PBE0 run on inverse spinel magnesium gallium oxide [Imma] finished: calculated largest spacing between adjacent energy levels near the Fermi level = 5.248 eV, calculated HOMO-LUMO gap = 5.248 eV
HSE06 run on Al₂InYSc₂N₆ [P1], neutral Y on the Sc site (site 2 of 2), 36-atom cell finished: calculated largest spacing between adjacent energy levels near the Fermi level = 3.548 eV, calculated HOMO-LUMO gap = 3.548 eV
r2SCAN run on ordered Hf₀.₂₅Ti₀.₇₅O₂ [C222] finished: calculated largest spacing between adjacent energy levels near the Fermi level = 2.684 eV, calculated HOMO-LUMO gap = 2.684 eV
r²SCAN+rVV10 run on Mo₂SBr₂ [Cmcm], Cl substitutional on Br (2-fold site), 1 in 12 finished: calculated largest spacing between adjacent energy levels near the Fermi level = 1.196 eV, calculated HOMO-LUMO gap = 1.196 eV [experiment: Mo2SBr2 (Cmcm): band gap 1.64 eV (single crystal, 298 K, cleaved surface, p-type, scanning tunneling spectroscopy)]
HSE06 run on GeSi₂N₄ [I-42d] finished: calculated largest spacing between adjacent energy levels near the Fermi level = 4.601 eV, calculated HOMO-LUMO gap = 4.601 eV
PBEsol0 run on ordered Mo₀.₅W₀.₅Te₂ [P-1] finished: calculated largest spacing between adjacent energy levels near the Fermi level = 1.897 eV, calculated HOMO-LUMO gap = 1.897 eV
revPBE run on B3N2P [Cm], S substituting for N (site 1 of 4), 1 in 12 finished: calculated largest spacing between adjacent energy levels near the Fermi level = 0.777 eV, calculated HOMO-LUMO gap = 0.000 eV
HSE06+D3(BJ) run on ordered NaCl₀.₈Br₀.₂ [C2/m], Li substitutional on Na (site 3 of 3), 1 in 15 finished: calculated largest spacing between adjacent energy levels near the Fermi level = 5.607 eV, calculated HOMO-LUMO gap = 5.607 eV